When tetragonal Al4CuNi2Pt (110) (#99) (t_film = 6.2 Å) is calculated with PBEsol, the surface energy is 1.50 J/m². We ran r2SCAN on orthorhombic GaAuZr (001) (#62) (t_film = 11.8 Å) and found that its surface energy is 1.99 J/m². We ran BEEF-vdW on monoclinic ZnHgMgTe3 (010) (#8) (t_film = 4.5 Å) (remark: doubtful: it includes the strain energy of another functional's geometry) and found that its surface energy is 0.21 J/m². We ran PBEsol on tetragonal FeMn4Hf5 (110) (#123) (t_film = 8.8 Å) and found that its surface energy is 2.34 J/m². When cubic AgPd3 (111) (#221) (t_film = 4.5 Å) is calculated with HSE06 (remark: doubtful: it includes the strain energy of another functional's geometry), the surface energy is 1.20 J/m². When trigonal Al6Cu2CoRh (11-20) (#156) (t_film = 6.1 Å) is calculated with PET-OMat-S (machine-learned potential), the surface energy is 1.41 J/m². When the (111) surface of vacancy-ordered double perovskite Cs2TeCl6 (Fm-3m) (18.1 Å film) is calculated with PBEsol, the surface energy is 0.06 J/m². When rhombohedral Pt6Y2Si (0001) (#166) (t_film = 17.3 Å) is calculated with r2SCAN+SOC (remark: doubtful: it includes the strain energy of another functional's geometry), the surface energy is 1.03 J/m². We ran PBEsol on orthorhombic IrFe5 (010) (#65) (t_film = 8.6 Å) and found that its surface energy is 3.04 J/m². When hexagonal Bi2ZnLa6 (10-10) (#189) (t_film = 7.5 Å) is calculated with HISS (remark: doubtful: it includes the strain energy of another functional's geometry), the surface energy is 0.79 J/m². When cubic NiAgRb2F6 (110) (#225) (t_film = 8.9 Å) is calculated with r2SCAN, the surface energy is 0.53 J/m². We ran r2SCAN+rVV10 on hexagonal HNiOCl (11-20) (#186) (t_film = 5.0 Å) and found that its surface energy is 0.73 J/m². When hexagonal ZnFrAs (11-20) (#187) (t_film = 8.5 Å) is calculated with r2SCAN, the surface energy is 0.29 J/m². When tetragonal MoTiNb2C4 (100) (#119) (t_film = 8.8 Å) is calculated with r2SCAN, the surface energy is 1.47 J/m². When clinopyroxene ZnCaGe2O6 (001) (t_film = 7.9 Å) is calculated with HSE06, the surface energy is 0.79 J/m². We ran HSE06 on the (110) surface of Ca2PdAu (Fm-3m) (5.0 Å film) (remark: doubtful: it includes the strain energy of another functional's geometry) and found that its surface energy is 0.61 J/m². We ran HSE12 on the (100) surface of Rh3In (Pmmn) (9.0 Å film) (remark: doubtful: it includes the strain energy of another functional's geometry) and found that its surface energy is 1.56 J/m². We ran HSE06 on the (11-20) surface of Cr2AlC (R-3m) (4.2 Å film) (remark: doubtful: it includes the strain energy of another functional's geometry) and found that its surface energy is 1.65 J/m². When the (11-20) surface of YAuSi (P-6m2) (6.4 Å film) is calculated with LDA (remark: doubtful: it includes the strain energy of another functional's geometry), the surface energy is 1.67 J/m². When tetragonal Sn3GaSc2 (001) (#141) (t_film = 15.1 Å) is calculated with r2SCAN, the surface energy is 0.89 J/m². When monoclinic Al2TaTiC4 (010) (#12) (t_film = 4.6 Å) is calculated with PBEsol, the surface energy is 3.08 J/m². When tetragonal AlAg (100) (#129) (t_film = 4.3 Å) is calculated with r2SCAN, the surface energy is 1.09 J/m². We ran PBEsol on monoclinic SnAg4Pd (110) (#12) (t_film = 7.6 Å) and found that its surface energy is 1.04 J/m². When the (11-20) facet of rhombohedral Hf2InC (hafnium indium carbide) (#160) (t_film = 9.8 Å) is calculated with vdW-DF (remark: doubtful: it includes the strain energy of another functional's geometry), the surface energy is 2.11 J/m².